| compound | space group | theory | result |
|---|---|---|---|
| RbKNb₂O₆ | I4mm | TM | formation energy -2.61 eV/atom |
| CaCuSiGe₂ | I4mm | MS2 | density of states within about 0.2 eV of the Fermi level 0.215 states/eV per atom |